Interstitial B in BN (F-43m) (net spin 1 μB at charge 0 and 0 μB at charge -1) was studied in r²SCAN + one-dimensional multiphonon theory with HSE06 coupling (remark: such values missed their lab check badly, and real capture can be far faster), where its direct multiphonon capture cross-section at 300 K (electron capture at charge 0) equals 3e-18 cm².

The boron–arsenic complex (B_Ga–As_N) in gallium(III) nitride (μ_tot(q = +2) = 0 μB, μ_tot(q = +1) = 1 μB) was studied in HISS + one-dimensional multiphonon theory with HSE06 coupling (remark: one vibration describes it poorly; such values missed their lab check badly, and real capture can be far faster), where its direct multiphonon capture cross-section at 300 K (hole capture at charge +1) equals 8.1e-16 cm².

Within DD-r²SCAN + one-dimensional multiphonon theory with HSE06 coupling, the phosphorus–boron complex (P_Si–B_Si) in α-quartz silicon dioxide (spin magnetic moments of 1 and 0 μB in charge states -1 and -2, respectively, metastable in charge state -2) (remark: one charge is never the lowest (negative U); the pair isn't bound at some charges; one vibration describes it poorly; the repulsion is overstated; such values missed their lab check badly, and real capture can be far faster) is found to have a direct multiphonon capture cross-section at 300 K (electron capture at charge -1) of 1.1e-18 cm².

Within HSE06 + one-dimensional multiphonon theory, a substitutional mercury impurity at the titanium site in rutile titania (P42/mnm) (μ_tot(q = +1) = 1 μB, μ_tot(q = 0) = 0 μB) (remark: one charge is never the lowest (negative U); depends on the cell's size; other routes probably dominate; such values missed their lab check badly, and real capture can be far faster) is found to have a direct multiphonon capture cross-section at 300 K (electron capture at charge +1) of 6.6e-21 cm², a direct multiphonon capture cross-section at 150 K (electron capture at charge +1) of 1.3e-21 cm², a direct multiphonon capture cross-section at 450 K (electron capture at charge +1) of 4.3e-20 cm², a direct multiphonon capture coefficient at 300 K (electron capture at charge +1) of 8.1e-14 cm³/s and an activation energy of the capture cross-section near 300 K (electron capture at charge +1) of 0.10 eV.

A substitutional antimony impurity at the gallium site in CuAu-I ordered InGaAs2 (μ_tot(q = +2) = 0 μB, μ_tot(q = +1) = 1 μB) was studied in HSE06 + one-dimensional multiphonon theory (remark: other routes probably dominate; such values missed their lab check badly, and real capture can be far faster), where its direct multiphonon capture cross-section at 300 K (hole capture at charge +1) equals 4.6e-19 cm², its direct multiphonon capture cross-section at 150 K (hole capture at charge +1) equals 1.9e-20 cm², its direct multiphonon capture cross-section at 450 K (hole capture at charge +1) equals 1.9e-18 cm², its direct multiphonon capture coefficient at 300 K (hole capture at charge +1) equals 8.1e-12 cm³/s and its activation energy of the capture cross-section near 300 K (hole capture at charge +1) equals 0.10 eV.

The lithium–aluminum complex (Li_Zn–Al_Ga) in monoclinic indium gallium zinc oxide (P2/m) (cation-ordered structure, total magnetic moment 1 μB for q = 0 and 0 μB for q = -1) was studied in HISS + one-dimensional multiphonon theory with HSE06 coupling (remark: the pair isn't bound at some charges; from an extrapolated curve; near or past the s-wave limit, so it only shows fast capture; such values missed their lab check badly, and real capture can be far faster), where its direct multiphonon capture cross-section at 300 K (hole capture at charge -1) equals 2.3e-13 cm².

Within r²SCAN + one-dimensional multiphonon theory with HSE06 coupling, Ca on Ga's site next to a vacancy of O in β-Ga2O3 (C2/m) (on the O site with 3 Ga neighbours at a mean 1.91 Å and the Ga site with 6 O neighbours at a mean 2.00 Å, net spin 0 μB at charge +1 and 1 μB at charge 0) (remark: one charge is never the lowest (negative U); one vibration describes it poorly; from an extrapolated curve; other routes probably dominate; such values missed their lab check badly, and real capture can be far faster) is found to have a direct multiphonon capture cross-section at 300 K (electron capture at charge +1) of 3.9e-21 cm².

A substitutional bismuth impurity at the zinc site in zinc(II) oxide (μ_tot(q = +3) = 0 μB, μ_tot(q = +2) = 1 μB) was studied in HSE06 + one-dimensional multiphonon theory (remark: one vibration describes it poorly; other routes probably dominate; such values missed their lab check badly, and real capture can be far faster), where its direct multiphonon capture cross-section at 300 K (electron capture at charge +3) equals 9.1e-20 cm², its direct multiphonon capture cross-section at 150 K (electron capture at charge +3) equals 2.3e-20 cm², its direct multiphonon capture cross-section at 450 K (electron capture at charge +3) equals 5.2e-19 cm², its direct multiphonon capture coefficient at 300 K (electron capture at charge +3) equals 2.1e-12 cm³/s and its activation energy of the capture cross-section near 300 K (electron capture at charge +3) equals 0.09 eV.

C on O's site next to La on Hf's site in monoclinic HfO2 (P21/c) (on the O site with 3 Hf neighbours at a mean 2.08 Å, net spin 2 μB at charge +1 and 1 μB at charge 0, in a metastable form at charge 0) was studied in HSE06 + one-dimensional multiphonon theory (remark: it has rearranged away from the named sites; one charge is never the lowest (negative U); other routes probably dominate; such values missed their lab check badly, and real capture can be far faster), where its direct multiphonon capture cross-section at 300 K (electron capture at charge +1) equals 7.1e-24 cm², its direct multiphonon capture cross-section at 150 K (electron capture at charge +1) equals 1.5e-24 cm², its direct multiphonon capture cross-section at 450 K (electron capture at charge +1) equals 4.7e-23 cm², its direct multiphonon capture coefficient at 300 K (electron capture at charge +1) equals 6.7e-17 cm³/s and its activation energy of the capture cross-section near 300 K (electron capture at charge +1) equals 0.10 eV.

Within r²SCAN + one-dimensional multiphonon theory with HSE06 coupling, Te on As's site next to a vacancy of Ga in zinc-blende GaAs (F-43m) (net spin 2 μB at charge 0 and 1 μB at charge -1) (remark: the carrier changes its orbital on the way; depends on the cell's size; from an extrapolated curve; such values missed their lab check badly, and real capture can be far faster) is found to have a direct multiphonon capture cross-section at 300 K (hole capture at charge -1) of 6.9e-14 cm².

The nitrogen–nitrogen complex (N_i–N_C) in 4H-carborundum (C_k site, net magnetic moment 0 μB when the charge is +2 and 1 μB when it is +1) was studied in HISS + one-dimensional multiphonon theory with HSE06 coupling (remark: the pair isn't bound at some charges; such values missed their lab check badly, and real capture can be far faster), where its direct multiphonon capture cross-section at 300 K (hole capture at charge +1) equals 6.1e-18 cm².

Within HSE06 + one-dimensional multiphonon theory, a substitutional antimony impurity at the yttrium site in cubic yttrium(III) oxide (6-coordinate Y site, mean Y–O bond length 2.28 Å, spin-only moments 1 μB (charge +1) and 0 μB (charge 0)) (remark: one charge is never the lowest (negative U); the host also self-traps holes; depends on where the coupling is taken; such values missed their lab check badly, and real capture can be far faster) is found to have a direct multiphonon capture cross-section at 300 K (hole capture at charge 0) of 8.4e-19 cm², a direct multiphonon capture cross-section at 150 K (hole capture at charge 0) of 1.6e-19 cm², a direct multiphonon capture cross-section at 450 K (hole capture at charge 0) of 4.2e-18 cm², a direct multiphonon capture coefficient at 300 K (hole capture at charge 0) of 5.8e-12 cm³/s and an activation energy of the capture cross-section near 300 K (hole capture at charge 0) of 0.09 eV.